First-principles data

Within r2SCAN+rVV10, a single Ru adatom on the Cu(111) surface whose outermost layer is one-quarter Ag (remark: not checked against measurements; the added element's arrangement is assumed) is found to have an activation energy for adatom hopping along the easiest direction of 0.520 eV and an exchange diffusion barrier with a surface atom of 1.059 eV.

Within r2SCAN+rVV10, a single C adatom on Mo(110) (remark: this method missed its lab check on barriers) is found to have an activation energy for adatom hopping along the easiest direction of 1.100 eV.